First-principles data

crystal & system & functional & remark & quadrupole coupling C_Q of ⁶⁷Zn [MHz] & field-gradient asymmetry η \\
\hline
amorphous phase of InGaZnO$_4$ (270 K/ps quench) & Zn atom (with a share of the trapped electrons; neighbours O at 1.84 and 1.98 Å; nearest metal Ga at 2.45 Å; 1.33 Å from the defect) at an O vacancy (charge 0; the missing O was bonded to 1 In, 1 Ga and 1 Zn; nearest metals Zn at 1.3 Å, Ga at 2.0 Å, In at 2.4 Å, Ga at 3.2 Å and Ga at 3.5 Å) & HSE06 on r²SCAN geometries & such values missed their lab check; a learned potential made the glass & 47.8 & 0.66 \\